DFT results

According to HSE06 hybrid DFT, the (0 1 0) surface of Mg3S2Se [Immm] (slab thickness = 13.2 Å) has a surface energy of 0.40 J m⁻².

According to PET-MAD-S 1.6 (machine-learned potential), the (11-20) surface of SrZrPI [R3m] (slab thickness = 8.1 Å) has a surface energy of 0.65 J m⁻².

At the r2SCAN meta-GGA level, the (110) surface of Fe4ZnGa [C2/m] (7.0 Å film) shows a surface energy of 1.41 J m⁻².

According to r²SCAN+D3(BJ), the (1 0 0) surface of Cs2CdGeTe4 [I-42m] (slab thickness = 9.0 Å) has a surface energy of 0.28 J m⁻².

According to DFT-LDA, the (1 1 1) surface of Sc6Sn2N [Fm-3m] (slab thickness = 10.3 Å) (remark: doubtful: it includes the strain energy of another functional's geometry) has a surface energy of 1.34 J m⁻².

At the DFT-LDA level, the (10-10) surface of MgZrAl [P-62m] (slab thickness = 13.6 Å) (remark: doubtful: it includes the strain energy of another functional's geometry) shows a surface energy of 1.67 J m⁻².

According to LAK, the (110) surface of half-Heusler ScNiSb [F-43m] (12.8 Å film) (remark: doubtful: it includes the strain energy of another functional's geometry) has a surface energy of 1.37 J m⁻².

At the HISS level, the (010) surface of ZnBi2F8 [C2/m] (3.7 Å film) (remark: doubtful: it includes the strain energy of another functional's geometry) shows a surface energy of 0.35 J m⁻².